When h-BN (P63/mmc) is calculated with GFN1-xTB (tight binding), the electron effective mass is 0.71 electron masses.
We ran DFT-r2SCAN on α-lithium metaborate (-1% isotropic strain within the (001) plane) and found that its electron effective mass is 0.63 electron masses.
When ScIn2AlO6 (No. 146) is calculated with DFT (LDA), the electron effective mass is 0.31 electron masses.
We ran DFT-PBE on ScInO3 (No. 161) (-0.75% isotropic strain within the (10-10) plane) and found that its electron effective mass is 0.40 electron masses.
When CsSrBr3 (Cm) is calculated with WC, the electron effective mass is 0.36 electron masses.
We ran DFT-r2SCAN on BaPbO3 (Imma) (+1% uniaxial strain along [100], other dimensions held) and found that its electron effective mass is 0.57 electron masses.
When CaAl2SnO6 (No. 155) is calculated with DFT-r2SCAN, the electron effective mass is 0.35 electron masses.
We ran DFT-PBEsol on a 2D form of silicon phosphide (under an in-plane biaxial strain of +2%) and found that its electron effective mass is 0.27 electron masses.
We ran DFT-PBE on CaZnO2 (No. 187) and found that its electron effective mass is 0.19 electron masses.
When GeSi2O6 (No. 5) is calculated with PBE+D3, the electron effective mass is 0.53 electron masses.
We ran rVV10 on ordered WSe1.5Te0.5 (No. 44) (Imm2 ordering, 36% unlike pairs) (remark: doubtful) and found that its electron effective mass is 0.55 electron masses.
We ran PBE+D3(BJ) on ordered In0.25Al0.75BN2 (No. 25) and found that its electron effective mass is 0.56 electron masses.
When Mg4As2O9 (No. 147) (at 2 GPa) is calculated with DFT-PBE, the electron effective mass is 0.37 electron masses.
We ran PBE+D3(BJ) on CaMg2Bi2 (No. 164) and found that its electron effective mass is 0.04 electron masses.
When ordered Cd0.25Zn0.75S0.25Se0.75 (No. 160) (-1% uniaxial strain parallel to [1-100]) is calculated with DFT (LDA), the electron effective mass is 0.10 electron masses.
When HfSiC2 (No. 156) is calculated with WC (remark: doubtful), the electron effective mass is 0.61 electron masses.
We ran DFT-PBE on Hf3SnO8 (I-42m) and found that its electron effective mass is 0.70 electron masses.
When YGaAl2N4 (Cm) is calculated with DFT-PBEsol, the electron effective mass is 0.24 electron masses.
When ordered W0.5Mo0.5SSe (No. 187) is calculated with PBEsol+D3(BJ)-ATM, the electron effective mass is 0.44 electron masses.
When GeSi6C7 (No. 160) is calculated with revPBE, the electron effective mass is 0.43 electron masses.
We ran DFT-r2SCAN on CuZn2GaS4 (I-42m) (+2% uniaxial strain along [001], other dimensions held) and found that its electron effective mass is 0.18 electron masses.
We ran GFN1-xTB (tight binding) on SnSi5C6 (No. 156) and found that its electron effective mass is 0.84 electron masses.
When ordered Sn0.5Si0.5C (No. 186) is calculated with DFT (LDA), the electron effective mass is 0.32 electron masses.
When Ag3Cu5O4 (No. 8) is calculated with vdW-DF-cx (remark: doubtful: the k-points may have missed a band edge, or a crossing of bands), the electron effective mass is 1.01 electron masses.
When CdP2 (I4122) (+3% shear strain between [110] and [001]) is calculated with GLLB-SC, the electron effective mass is 0.31 electron masses.
We ran DFT-PBEsol on ordered Ca0.5Sr0.5HfO3 (No. 123) and found that its electron effective mass is 0.48 electron masses.
We ran DFT-PBE on B3NP2 (P3m1) (remark: doubtful) and found that its electron effective mass is 0.42 electron masses.
When silicon carbide (No. 187) (+3.6% biaxial strain in (0001), no Poisson relaxation) is calculated with DFT (LDA), the electron effective mass is 0.32 electron masses. Measurements on unstrained SiC (alpha, wurtzite, P63mc) find an electron mass of 0.6 m_e (300 K).
We ran PBE+D3(BJ) on InGaAlP3 (Cm) (-0.5% uniaxial strain along [010]) (remark: doubtful) and found that its electron effective mass is 0.36 electron masses.
We ran vdW-DF-cx on ordered In0.8Al0.2P (No. 160) and found that its electron effective mass is 0.09 electron masses.
We ran RPBE on Ge2Bi2SeTe4 (No. 8) (remark: doubtful: the k-points may have missed a band edge, or a crossing of bands) and found that its electron effective mass is 0.15 electron masses.
We ran DFT-r2SCAN on LaBiAl2O6 (No. 125) and found that its electron effective mass is 0.59 electron masses.